{"compound": "O adatom on Ru(0001) already carrying 5.9 I atoms/nm²", "system": "cell cross-section 1.02 nm^2", "method": "rev-vdW-DF2", "minimum adsorbate–surface O–Ru distance [Å]": 1.95}